Simulation summary

| compound | symmetry | case | functional | remark | result |
|---|---|---|---|---|---|
| CoHfNiSi₃ | R3m, no. 160 | at 4 GPa | GGA-PBEsol | without LO-TO splitting | highest zone-center phonon 361 cm⁻¹ |
| AlGa₂N₃ | P6₃mc, no. 186 | - | PET-OMat-S (machine-learned potential) | - | volume 11.4 Å³ per atom |
| HfO₅Sc₂ | C2/c, no. 15 | - | HSE06+BSE | - | binding energy of the lowest direct exciton 0.658 eV; energy of the lowest bright exciton 5.433 eV; refractive index at 589 nm with excitons 2.127 |
| AgFrHgS₂ | I-4m2, no. 119 | - | GGA-PBEsol | - | elastic constant C33 41.24 GPa; elastic constant C44 4.10 GPa; longitudinal speed of sound in a polycrystal 2.400 km/s |